Compound; Case; Theory; Remark; Result
hydrolytic cleavage of the titanium–oxygen bond of the TiO2 model compound Ti(OH)3-OTi(OH)3 by H3O⁺ in aqueous acid; hydrolysis reaction, 2 additional explicit waters, etchant concentration 1 mol/L; ωB97M-V/SMD//B3LYP-D4; "this method missed its lab check; the change with temperature is unreliable; the metal has fewer neighbors than in many solids, so may react far more easily than its film; the metal may hold too few waters; ωB97M-V's barriers on metals are below measured ones; forms with a further bridge, which can be much lower, were left out"; "Gibbs energy barrier at 80 °C (largest rise from the reactants or any minimum reached first) 32.1 kJ/mol; log10 of the Eyring rate per bond in s⁻¹ (80 °C, 1 mol/L of etchant) 8.1; Gibbs energy barrier at 160 °C (largest rise from the reactants or any minimum reached first) 32.5 kJ/mol; log10 of the Eyring rate per bond in s⁻¹ (160 °C, 1 mol/L of etchant) 9.0"
isolated graphene monolayer; recoil ejection of C from the surface, θ = 25° from the outward normal, φ random over open azimuths, highest atom C with 3 C-C surface bonds, E_R = 22.07 eV, 3.91 nm² cell, T = 0 K, one trajectory; r²SCAN molecular dynamics; -; "magnetic moment within the C's atomic spheres (at 3.43 fs) 0.00 μB; magnetic moment within the C's atomic spheres (at 6.77 fs) 0.00 μB; magnetic moment within the C's atomic spheres (at 10.79 fs) 0.25 μB; magnetic moment within the C's atomic spheres (at 14.86 fs) 0.50 μB; magnetic moment within the C's atomic spheres (at 20.75 fs) 0.76 μB; magnetic moment within the C's atomic spheres (at 27.84 fs) 0.92 μB"